According to GFN1-xTB (tight binding), SnPb4Se5 (space group I4/mmm) has a cell volume per atom of 25.2 A^3/atom.